At the r2SCAN+SOC level, Mg3Sc2Ru (P4/mmm) shows a computed E_gap of 0.0 eV.
At the GW (G0W0 from HSE06) level, scheelite-type BaWO4 (I41/a) (-1% biaxial strain in the (001) plane) shows a computed E_gap of 7.5 eV.
At the M05 level, GaAlSb2 (R3m) shows a computed E_gap of 1.5 eV.
According to hybrid DFT (HSE06), Zr2Pt2GeSn (R3m) (using the Ti2Pt2GeSn cell parameters) has a computed E_gap of 1.6 eV.
According to HSEsol, Zr2RuRh (Fm-3m) has a computed E_gap of 0.0 eV.
At the hybrid DFT (HSE06) level, V2MoO8 (Cmm2) shows a computed E_gap of 2.2 eV.
According to hybrid DFT (HSE06), VAuGa (P-62m) (remark: not the ground state) has a computed E_gap of 0.0 eV.
At the hybrid DFT (HSE06) level, YAg4Zn2 (I4/mmm) shows a computed E_gap of 0.0 eV.